Computed values

Al3BN4 (Cm) by DFT-r2SCAN -> powder SHG coefficient 1.45 pm/V, maximum SHG coefficient d for parallel pump and harmonic polarizations 2.43 pm/V, Miller's delta 0.034 pm/V